DFT results

compound, symmetry, case, method, remark, ΔEf [eV]
hexagonal boron nitride, P-6m2, "H_i^×, 36-atom cell, B-rich", DFT-PBEsol, doubtful: it includes the strain energy of another functional's geometry, 3.09